tetragonal Ba$_{5}$Si$_{2}$Sb (space group I4/mcm), Mössbauer hyperfine parameters of 121Sb by r²SCAN => isomer shift against InSb (Sb) 1.19 mm/s, quadrupole coupling (Sb) -3.29 mm/s, field gradient Vzz (Sb) 7.50 ×10²¹ V/m², field gradient's asymmetry (Sb) 0.00
hexagonal BaAuSb (space group P6$_{3}$/mmc), Mössbauer hyperfine parameters of 121Sb by r2SCAN+rVV10 => isomer shift against InSb (Sb) 1.03 mm/s, quadrupole coupling (Sb) 10.99 mm/s, field gradient Vzz (Sb) -25.1 ×10²¹ V/m², field gradient's asymmetry (Sb) 0.00